{"compound": "tetragonal tungsten molybdenum gold silicide (W2MoAu2Si5)", "space_group": "P4/nmm", "method": "r²SCAN", "mass per unit volume [g/cm³]": 11.23, "decomposition energy ΔEd (compound minus competing phases) [meV per atom]": 52, "E_coh per atom [eV/atom]": 5.41, "DOS(EF) [per eV per atom]": 0.19}
{"compound": "hexagonal manganese iron germanide (Mn2Fe3Ge3)", "space_group": "P63/mmc", "method": "r²SCAN", "mass per unit volume [g/cm³]": 7.72, "decomposition energy ΔEd (compound minus competing phases) [meV per atom]": 67, "E_coh per atom [eV/atom]": 4.08, "DOS(EF) [per eV per atom]": 0.48}
{"compound": "orthorhombic iron cobalt silicide (FeCo2Si3)", "space_group": "P212121", "method": "r²SCAN", "mass per unit volume [g/cm³]": 6.69, "decomposition energy ΔEd (compound minus competing phases) [meV per atom]": 4, "E_coh per atom [eV/atom]": 5.11, "DOS(EF) [per eV per atom]": 0.18}
{"compound": "orthorhombic MgSiN2", "space_group": "Pna21", "method": "r²SCAN", "mass per unit volume [g/cm³]": 3.15, "E_coh per atom [eV/atom]": 5.36, "experiment": "density 3140 kg/m³ (ceramic, 300 K)"}
{"compound": "orthorhombic In2MgSe2S2", "space_group": "Imma", "method": "r²SCAN+rVV10", "mass per unit volume [g/cm³]": 4.77, "decomposition energy ΔEd (compound minus competing phases) [meV per atom]": 20, "E_coh per atom [eV/atom]": 3.63}
{"compound": "orthorhombic potassium scandium indium selenide (KSc3In2Se6)", "space_group": "Cmcm", "method": "r²SCAN", "mass per unit volume [g/cm³]": 4.73, "decomposition energy ΔEd (compound minus competing phases) [meV per atom]": 25, "E_coh per atom [eV/atom]": 4.28}
{"compound": "orthorhombic PbLi2TeO6", "space_group": "Pnn2", "method": "r²SCAN+rVV10", "mass per unit volume [g/cm³]": 6.84, "decomposition energy ΔEd (compound minus competing phases) [meV per atom]": 19, "E_coh per atom [eV/atom]": 4.08}
{"compound": "cubic Ca26GeS27", "space_group": "Fm-3m", "method": "r²SCAN", "mass per unit volume [g/cm³]": 2.65, "decomposition energy ΔEd (compound minus competing phases) [meV per atom]": 13, "E_coh per atom [eV/atom]": 4.92}
{"compound": "In3Ga4O9(AsO4)", "space_group": "R-3", "method": "r²SCAN+rVV10", "mass per unit volume [g/cm³]": 6.31, "decomposition energy ΔEd (compound minus competing phases) [meV per atom]": 105, "E_coh per atom [eV/atom]": 4.72}
{"compound": "CaGa2O4", "space_group": "Cmcm", "method": "r²SCAN", "mass per unit volume [g/cm³]": 5.56, "decomposition energy ΔEd (compound minus competing phases) [meV per atom]": 48, "E_coh per atom [eV/atom]": 5.11}
{"compound": "trigonal nickel zirconium telluride (NiZrTe2)", "space_group": "P3m1", "method": "r²SCAN", "mass per unit volume [g/cm³]": 7.09, "decomposition energy ΔEd (compound minus competing phases) [meV per atom]": 86, "E_coh per atom [eV/atom]": 4.45}
{"compound": "orthorhombic strontium tin hydride (Sr3SnH2)", "space_group": "Cmcm", "method": "r²SCAN+rVV10", "mass per unit volume [g/cm³]": 3.98, "decomposition energy ΔEd (compound minus competing phases) [meV per atom]": 3, "E_coh per atom [eV/atom]": 3.05}
{"compound": "tetragonal zirconium manganese iridium boride (Zr2MnIr5B2)", "space_group": "P4/mbm", "method": "r²SCAN", "mass per unit volume [g/cm³]": 14.66, "decomposition energy ΔEd (compound minus competing phases) [meV per atom]": 37, "E_coh per atom [eV/atom]": 7.06, "DOS(EF) [per eV per atom]": 0.27}
{"compound": "triclinic indium aluminum oxide (In17Al15O48)", "space_group": "P-1", "method": "r²SCAN", "mass per unit volume [g/cm³]": 6.51, "E_coh per atom [eV/atom]": 5.36}
{"compound": "triclinic Al23GdGeSi5O48", "space_group": "P1", "method": "r²SCAN", "mass per unit volume [g/cm³]": 3.88, "decomposition energy ΔEd (compound minus competing phases) [meV per atom]": 73, "E_coh per atom [eV/atom]": 6.36}
{"compound": "HfV2O7", "space_group": "Pa-3", "method": "r²SCAN+U", "mass per unit volume [g/cm³]": 3.73, "decomposition energy ΔEd (compound minus competing phases) [meV per atom]": -39}